Simulation summary

- loss of one H atom from adsorbed AlH$_2$I to the Al/Ni-terminated NiAl(110) surface, leaving AlHI* and H*: RPBE//rev-vdW-DF2 (remark: this method puts whole depositions too far uphill) reaction energy E$_{rxn}$, non-interacting separate adsorbates -0.26 eV
- CH$_3$I* → CH$_3$* + I* on Co(0001): optB88-vdW//rev-vdW-DF2 (remark: not checked against measurements) reaction energy E$_{rxn}$, non-interacting separate adsorbates -1.55 eV
- a-SiO$_2$ with an OH site density of 4.1 sites/nm², reaction C5H15N2Si* + H* → CH4 + C4H12N2Si* at a full inhibitor layer of tris(dimethylamino)(methyl)silane (bound by SiMe(NMe2)3 + H* → SiC5H15N2* + C2H7N; 1.4 per nm²), 1.45 nm² of surface per supercell: r2SCAN+rVV10 (remark: this method missed its lab check on layers' densities and losses; one patch of a glass that a learned potential made; the slab has a lower form) ΔE$_{rxn}$ to the adsorbed products -0.23 eV, ΔE$_{rxn}$ (separated products) -0.07 eV, gaseous product desorption energy 0.16 eV
- Ta(CH$_2$)(CH$_3$)* dissociation to Ta(CH$_3$)* + CH$_2$* on Al$_3$Ta(110)-Al: r2SCAN+rVV10//rev-vdW-DF2 (remark: this method puts whole depositions too far uphill) reaction energy E$_{rxn}$, non-interacting separate adsorbates 0.97 eV
- bare Ru(0001) surface, reaction Hf(NMe2)4 → Hf(NMe2)3* + NMe2* (Hf(NMe2)4 = tetrakis(dimethylamido)hafnium) at a full inhibitor layer of N,N-dimethylaniline (bound by PhNMe2 → C8H10N* + ½ H2; 1.9 per nm²), 1.57 nm² of surface per supercell: rev-vdW-DF2//r2SCAN+rVV10 (remark: not checked against measurements; the inhibitors move aside, over an unknown barrier) ΔE$_{rxn}$ (separated reactants → adsorbed products) 0.45 eV
- reaction Mo((CH3)3CN)2(HN(CH3)2)(N(CH3)2)(NH)* → Mo((CH3)3CN)2(N(CH3)2)(NH)* + HN(CH3)2* on Mo/N-terminated β-Mo2N(001): r2SCAN+rVV10//rev-vdW-DF2 (remark: this method puts whole depositions too far uphill; the program warned about an electronic state) reaction energy E$_{rxn}$, non-interacting separate adsorbates -1.69 eV
- surface step H$_2$O* + Br* → HBr* + OH* on the (321) face of molybdenum: RPBE//rev-vdW-DF2 (remark: not checked against measurements) reaction energy E$_{rxn}$, non-interacting separate adsorbates 1.11 eV
- clean Si(001)-2x1, reaction SiH2(g) → SiH2* (addition to dangling bonds; the Si atom bridges the two sites) at neighbouring atoms of two dimers in one row (bare Ge and bare Ge), slab model with a 2.36 nm² lateral cell: RPBE//r2SCAN+rVV10 (remark: not checked against measurements; a state with two lone dangling bonds may have a lower, spin-polarized form; a structure isn't fully relaxed) reaction energy from separated reactants to product -2.25 eV